Simulation summary

Crystal & Symmetry & System & Functional & Remark & Total spin moment ms of the cell [μ_B] & Highest spin moment of any atom [μ_B] \\
\hline
In5P3As2 & Cm & neutral In vacancy (site 3 of 5), 30-atom cell & PBE & - & 0.991 & 0.104 \\
As1 Ga3 In1 P3 & P3m1 & neutral As vacancy (V_As), 32-atom supercell & HSE06+D3(BJ) & doubtful & 0.500 & 0.062 \\
ordered Al0.5Ga0.5P & P3m1 & neutral Ga vacancy (V_Ga) (site 2 of 2), 32-atom supercell & PBE & doubtful: the moment doesn't fit the electron count, so bands are partly filled on this k-mesh & 1.121 & 0.205 \\
ordered Ga0.5Al0.5Sb & R3m & neutral Sb vacancy (V_Sb) (next to 3 Al and 1 Ga), 28-atom supercell & PBEsol & doubtful & 0.494 & 0.080 \\
cubic strontium titanium oxide & Pm-3m & neutral Ti vacancy (V_Ti), 40-atom supercell & PBE+U & doubtful: the moment doesn't fit the electron count, so bands are partly filled on this k-mesh & 3.332 & 0.360 \\
Nb1 O8 Rb3 & I-42m & P dopant on an O site (P_O) (site 1 of 2), substituted fraction x = 1/16 & WC & - & 1 & 0.257 \\
cubic cesium tin(IV) bromide & - & neutral Br vacancy (V_Br), 36-atom supercell & PBEsol & doubtful: the moment doesn't fit the electron count, so bands are partly filled on this k-mesh & 0.503 & 0.129 \\
β-trisilicon tetranitride & - & Ga dopant on a Si site (Ga_Si), substituted fraction x = 1/12 & LDA & doubtful: the moment doesn't fit the electron count, so bands are partly filled on this k-mesh & 0.680 & 0.130 \\
NaLiNb2O6 & R3 & N substituting for O (3-fold site), 1 in 24 & PBEsol & - & 1 & 0.547 \\
zinc-blende SnC & F-43m & Bi substituting for Sn, 1 in 16 & PBEsol & doubtful: the moment doesn't fit the electron count, so bands are partly filled on this k-mesh & 0.704 & 0.064 \\
hexagonal zinc telluride & P6_3mc & Bi dopant on a Te site (Bi_Te), substituted fraction x = 1/18 & PBEsol & doubtful & 0.470 & 0.049 \\
ordered Mg0.5Zn0.5Cl2 & P2/m & neutral Cl vacancy (V_Cl) (next to 1 Mg and 2 Zn), 24-atom supercell & PBE+D3(BJ) & - & 1 & 0.280 \\
hafnium orthosilicate (HfSiO4) & Cmmm & neutral Si vacancy (V_Si), 24-atom supercell & PBE & - & 3.979 & 0.515 \\
GeSi2O6 & C2 & N substituting for O (site 1 of 3), 16.7% N & PBEsol & - & 1 & 0.726 \\
manganese(II) chromite (MnCr2O4) & I4_1md & Sn dopant on a Cr site (Sn_Cr), substituted fraction x = 1/8 & vdW-DF-cx & doubtful: the moment doesn't fit the electron count, so bands are partly filled on this k-mesh & 3.377 & 4.224 \\
WMoSSe3 & P3m1 & neutral Mo vacancy, 24-atom cell & vdW-DF & doubtful & 0.369 & 0.074 \\